crystal  space group  case  functional  remark  result
dissociation of adsorbed SiF2CH3 into adsorbed SiFCH3 and an adsorbed F atom on Si-terminated IrSi(011) (axes b < a < c)  -  -  harmonic transition-state theory on rev-vdW-DF2  this method missed its lab check on barriers  base-10 logarithm of the forward reaction rate constant in s⁻¹ at 200 °C 11.8; base-10 logarithm of the forward reaction rate constant in s⁻¹ at 300 °C 11.9; base-10 logarithm of the forward reaction rate constant in s⁻¹ at 400 °C 12.0; log₁₀(k_−1/s⁻¹), reverse step, per site with θ = 1 for each reacting adsorbate, T = 300 °C 6.9
amorphous Si3N4 surface bearing 4.3 fluorine atoms and 4.3 NH groups per square nanometer  -  etch step (*N)2SiF2 + HF(g) + HF(g) → (*N)SiF3 + *NH + HF(g) (HF breaking the Si-N back bond, with a second HF as the proton's relay; once the site has reacted with 1 HF), at the Si that starts bonded to F at 1.58, F at 1.58, N at 1.72 and N at 1.74 Å, whose 1.72 Å bond breaks, 1.16 nm² cell  RPBE//r2SCAN+rVV10  not checked against measurements; a better way to the gas may need less; its edge-sharing tetrahedra may be unusually reactive; one patch of a glass that a learned potential made; one site of one small amorphous model; the surface is metastable, as it has a lower form  energy required to desorb the volatile reaction product 0.38 eV
the gas-phase dissociative electron attachment e⁻ + AlMe2(CH2Ph) → AlMe2 + CH2Ph⁻  -  -  ωB97M-V//ωB97X-D3(BJ)  not checked against measurements  0 K thermochemical limit for the reaction 2.27 eV
freestanding (011)-oriented ZrO2 thin film 6 cation layers thick, cut from the ferroelectric orthorhombic Pca2_1 phase  -  polar axis c, with 1 × (F⁻ added on the positive face and O replaced by F on the negative face) per 38 Å² cell  r2SCAN+rVV10  not checked against measurements  out-of-plane distance between metal-ion layers 1 and 2, numbered from the positively poled face 1.395 Å; out-of-plane distance between metal-ion layers 2 and 3, numbered from the positively poled face 1.997 Å; out-of-plane distance between metal-ion layers 3 and 4, numbered from the positively poled face 1.722 Å; out-of-plane distance between metal-ion layers 4 and 5, numbered from the positively poled face 1.903 Å; out-of-plane distance between metal-ion layers 5 and 6, numbered from the positively poled face 1.606 Å
self-trapped-hole peroxide state (q = +2) in a-In-Ga-Zn-O with In:Ga:Zn = 1:3:6  -  mean over sites at the top of the valence band  r2SCAN  a learned potential made the glass; not checked against measurements, and a related check on crystals missed  (2+/0) charge transition level below the CBM 1.74 eV; (2+/0) charge transition level above the VBM -0.31 eV
elementary step *SiH3OC(CH3)(CHC(CH3)(O)) → *SiH2OC(CH3)(CHC(CH3)(O)) + *H on the Si termination of RhSi(011) (structure type MnP, cell axes b < a < c)  -  -  rev-vdW-DF2  this method missed its lab check; a lower, chelated state may have been missed; the saddle is mainly another motion than the bond's breaking  activation barrier relative to the adsorbed reactant 0.05 eV
In-Ga-Zn oxide (amorphous, 1:1:2 metal atomic ratio)  -  O atom (bonded to 2 In, 1 Ga and 1 Zn at 1.94 to 2.23 Å), defect-free, quenched sample 3  LAK on r2SCAN geometries  such values missed their lab check; a learned potential made the glass  ¹⁷O NMR quadrupolar coupling parameter C_Q -3.52 MHz
Rh  Fm-3m  in tension along [111], other stresses relaxed  r2SCAN  this method missed its lab check; run without spin, though a magnetic state lies lower at the highest stress; in r2SCAN an instability sets in before the peak  ideal tensile strength (first maximum of the true stress) 39.7 GPa; theoretical strength as a fraction of the modulus of elasticity E 0.082
gas-phase ligand exchange WH2Cp2 + Zn(C2H5)2 → WH(C2H5)Cp2 + ZnH(C2H5)  -  -  PW6B95-D3(BJ)//ωB97X-D3(BJ)  not checked against measurements; part of the path wasn't followed, so the barrier may be higher  298 K enthalpy of the transition structure on the singlet PES relative to infinitely separated reactants 116.2 kJ/mol
RuSi  Pm-3m  interstitial fluorine diffusion, under 1 bar of F2, as if the solution stayed dilute and no compound formed  r2SCAN+rVV10 + harmonic transition-state theory on rescaled r2SCAN geometries and vibrations  not checked against measurements  common logarithm of the permeability coefficient in atoms per metre per second at 100 °C -23.6; common logarithm of the permeability coefficient in atoms per metre per second at 400 °C -5.0; common logarithm of the permeability coefficient in atoms per metre per second at 800 °C 3.7
clean Ir(111) surface after uptake of 3.9 N atoms/nm²  -  0.76 nm² cell  r2SCAN+rVV10  -  mean Bader charge (added N bonded to 3 Ir, in an hcp hollow) -0.77 e; mean N-Ir bond length (added N bonded to 3 Ir, in an hcp hollow) 1.944 Å
otherwise pristine Si(001)-2×1 surface except for one Sb atom located just underneath the site  -  reaction Cl* + H* → HCl(g) (recombinative desorption) at the two atoms of one dimer (Si-Cl and Si-H), 2.36 nm² cell  rev-vdW-DF2//r2SCAN+rVV10  not checked against measurements  E_rxn to fully separated products 2.63 eV
gaseous NiH(CH2CHCH2)  -  -  PW6B95-D3(BJ)//ωB97X-D3(BJ)  -  S–T gap (E_triplet − E_singlet) 27.1 kJ/mol
SiC  P63mc  interstitial He at the triple Shockley stacking fault (5,3) on (0001), 4H polytype, Zhdanov numbers counted towards the Si face, charge 0  r2SCAN (VASP)  not checked against measurements  energy of segregation to the preferred site within or next to the fault (negative when segregation is favored) -0.004 eV
bare Ru(0001) slab  -  S atom (bonded to H and C, and to 2 Ru of the surface) of intact adsorbed MeSH, coverage 0.99 per nm²  RPBE ΔSCF on r2SCAN+rVV10 geometries  its lab check passed, but had no case like this; at best metastable, as a reacted form is lower  E_B(S 2p3/2) (E_F = 0, calibrated to one experimental line) 164.12 eV
elementary step *Al(N(CH3)2)2Cl → *Al(N(CH3)2)Cl + *N(CH3)2 over the Al-terminated Al3Ta (110) facet  -  -  harmonic transition-state theory on r2SCAN+rVV10//rev-vdW-DF2  the same calculation in rev-vdW-DF2 missed its lab check on barriers  base-10 logarithm of the forward reaction rate constant in s⁻¹ at 200 °C 2.4; base-10 logarithm of the forward reaction rate constant in s⁻¹ at 300 °C 4.3; base-10 logarithm of the forward reaction rate constant in s⁻¹ at 400 °C 5.6; log₁₀(k_−1/s⁻¹), reverse step, per site with θ = 1 for each reacting adsorbate, T = 300 °C 7.1; log10 γ at 300 °C, γ = reaction probability per gas-surface collision 0.0
InP:Si (F-43m, N_Si = 7.3×10²⁰ cm⁻³, 3.7% of P sites)  -  periodic array of neutral dopants, at the undoped r2SCAN+rVV10 lattice, no spin-orbit coupling  HSE06 on r2SCAN geometries  not checked against measurements  energy shift upon doping of the lowest component of the split valence band maximum -0.384 eV; spectral weight (SW) of the lowest of the levels split from the top of the valence band 20 %; energy shift upon doping of the second-lowest component of the split valence band maximum 0.239 eV; weight of the second-lowest split VBM level in the spectral function 79 %
aqueous equilibrium [NbO(OH)4(H2O)]⁻ + C2H5NO2 ⇌ [NbO(C2H4NO2)(OH)3]⁻ + 2 H2O  -  ligand, in any protonation state: glycinate  ωB97M-V/SMD//B3LYP-D4 with 12 explicit outer waters plus a DLPNO-CCSD(T) correction found without them  not checked against measurements, and ωB97M-V/SMD's mean absolute error on binding constants is 1.8 log units  logarithm of the equilibrium constant (log_10 K) at 25 °C 3.1
layered hexagonal (held flat) Ga0.75Sc0.25N with Gd on 2.08% of the cation sites  -  stress-free, one quasi-random Ga35Sc12GdN48 cell  HSE06 on r2SCAN+rVV10 geometries  not checked against measurements  energy relative to the wurtzite phase 269.3 meV per formula unit
reaction Ni(Me-amd)2* → Ni(Me-amd)* + Me-amd* on Ni/Si-terminated NiSi(111)  -  Me-amd: N,N'-dimethylacetamidinate  rev-vdW-DF2  this method puts whole depositions too far uphill  reaction energy relative to isolated adsorbed species, without coadsorbate interactions -1.25 eV
single gas-phase pair of neutral Kr and Zr atoms  -  lowest electronic state found, head-on collision, by centre-of-mass energy  scalar-relativistic Hartree-Fock  not checked against measurements  minimum interatomic separation R_min in a collision at 1 eV 2.551 Å; minimum interatomic separation R_min in a collision at 3 eV 2.219 Å; minimum interatomic separation R_min in a collision at 10 eV 1.861 Å; minimum interatomic separation R_min in a collision at 30 eV 1.531 Å; minimum interatomic separation R_min in a collision at 100 eV 1.188 Å; minimum interatomic separation R_min in a collision at 300 eV 0.899 Å
wurtzite ZnO  -  hydrogen in an interstitial position (H_i), charge +1, no free-carrier scattering, 1e20 defects/cm³, averaged over directions  PBEsol (partly with r2SCAN force constants) + T-matrix and Boltzmann transport  the same calculation in r2SCAN missed its lab check on dopants that give free carriers; the defect's scattering is probably a little low; rough, as an atom is too loosely held to be harmonic  lattice thermal conductivity suppression (1 − κ_L/κ_L,0) at 300 K 40 %; increase in inverse thermal conductivity at 300 K 15 m K/kW
W(110) (clean surface)  -  reaction Si2Cl6 → Si(SiCl3)Cl2* + Cl* at a full inhibitor layer of (dimethylamino)trimethylsilane (bound by SiMe3(NMe2) → SiC5H14N* + ½ H2; 2.0 per nm²), less one molecule per cell,, 1.48 nm² cell  r2SCAN+rVV10  not checked against measurements; other bonds change too  ΔE_rxn (separated reactants → adsorbed products) -6.40 eV
rutile GeO2  P42/mnm  arsenic dopant on a germanium site (As_Ge), charge +1, no free-carrier scattering, 1e20 defects/cm³, averaged over directions  r2SCAN + T-matrix and Boltzmann transport  this method missed its lab check on dopants that give free carriers; the defect's scattering is probably a little low; the change in the bonds probably reaches beyond the atoms calculated  k_L (T = 300 K, boundary scattering length 20 nm) 14.8 W/m·K; k_L (T = 300 K, boundary scattering length 100 nm) 27.2 W/m·K; k_L (T = 300 K, boundary scattering length 1000 nm) 42.0 W/m·K
Ag/H/Si(100)-(2×1) (single Ag adatom, one H per dimer atom)  -  -  r2SCAN+rVV10  this method missed its lab check on metal adatoms; it lies within the top layers, so is no ordinary adatom  adatom adsorption energy, E_ads = E(slab+atom) − E(slab) − E(atom) -1.197 eV
amorphous In-Ga-O with In:Ga = 2:1  -  O atom (bonded to 3 In and 1 Ga; to 2 In and 1 Ga without the defect; 2.54 Å from the defect) at an O vacancy holding two H (charge 0; as two H on metals; the missing O was bonded to 3 In and 1 Ga; nearest metals Ga at 1.9 Å, In at 2.2 Å, In at 2.3 Å, In at 2.5 Å and In at 3.4 Å)  LAK on r2SCAN geometries  such values missed their lab check; a learned potential made the glass  ¹⁷O NMR quadrupolar coupling parameter C_Q 2.73 MHz
one Ru atom on substrate-free monolayer 1H-MoS2 with a Mo-centred vacancy including three of its first-shell S atoms (cut from the top face)  -  where it lands from below  r2SCAN+rVV10  -  Bader partial charge of ruthenium 0.19 e; μ_Ru (Hirshfeld) 0.17 μB; net spin magnetization 0 μB; closest Ru–S distance 2.20 Å; closest Ru–Mo distance 2.56 Å
clean Al(111) slab  -  etch step HF(g) → F (on 1 Al) + H (on 3 Al) (HF breaking its H-F bond), 1.10 nm² cell  r2SCAN+rVV10  not checked against measurements  pre-reaction adsorption energy, negative for a bound state -0.17 eV; ΔE_rxn (separated reactants → product) -1.27 eV
Nb  Im-3m  Bi on Nb's site at the coherent twin boundary on (112), after sliding sideways from the ideal structure  PBEsol on r2SCAN geometries  not checked against measurements; the reference site may not be converged  E_seg at the site nearest the fault plane, negative for binding -0.049 eV
C interstitial at SiO2/4H-SiC interfaces on the two polar faces  -  2.2 Å into the amorphous SiO2 from interface 2, the C face, (000-1), of 4H-SiC against SiO2, bonded to 2 O + 1 Si at charge +2, bonded to 1 O + 2 Si at charge -2  HSE06  one site in one model; a metastable level; includes a wider rearrangement of the stack; this method missed its lab check  E_t − E_v (+1/0), a-SiO2 2.95 eV; (+1/0) charge transition level below the CBM of amorphous SiO2 4.52 eV
fluorinated β-Ga2O3(010), with 11.6 F per nm²  -  ligand transfer F* + SiCl4 → Cl* + SiFCl3, which hands Cl to a top Ga atom (originally bonded to 3 F and 2 O; already with 2 Cl in place of as many F), 1.37 nm² cell  rev-vdW-DF2//r2SCAN+rVV10  r2SCAN+rVV10 missed its lab check on barriers; the surface is metastable, as it has a lower form  barrier height measured from the adsorbed state 2.13 eV; transition-state energy relative to the separated reactants 1.64 eV; overall activation energy with desorption included, taken as the largest climb from any state to a later one 2.13 eV
Hf site occupied by Al in a stack of amorphous HfO2 between two TaN(001) contacts  -  2.4 Å from the electrode's outer plane at interface 1, at a site bonded to 1 N + 6 O, 8.0×10¹³ per cm²  LAK  one site in one model; includes another atom's leaving its site; includes a wider rearrangement of the stack; only its sign was checked against measurements  electron injection barrier shift (positive = EWF increase) -0.10 eV